First-principles data

cerium cobalt boride (CeCo3B2) (No. 191), biaxial ε_∥ = +1%, (0001) plane by PBEsol -> density of states within about 0.2 eV of the Fermi level 0.602 states/eV per atom, energy relative to the unstrained cell 2.300 meV/atom, mean in-plane stress, positive in tension 3.221 GPa
PdIn (Pm-3m), +3.6% biaxial strain in the (110) plane, other dimensions held by LDA -> density of states within about 0.2 eV of the Fermi level 0.385 states/eV per atom, mean Fermi velocity 9.240 10⁵ m/s, energy relative to the unstrained cell 39.17 meV/atom, mean in-plane stress, positive in tension 9.108 GPa